Calculated properties

According to MACE-MPA-0 (machine-learned potential), GeMn4Ru (space group Cmmm, #65) has an average volume per atom of 12.0 Å³/atom.